First-principles data

Compound	Symmetry	System	Functional	Remark	Result
La2Ru2Ga2C	C2/m	-	MACE-MPA-0 (machine-learned potential)	without LO-TO splitting	highest optical phonon frequency at Γ 715 cm⁻¹
WPt2	Immm	Y_Pt, sublattice concentration 1/18	DFT-r2SCAN	-	DOS near EF (about ±0.4 eV) 0.573 states/eV per atom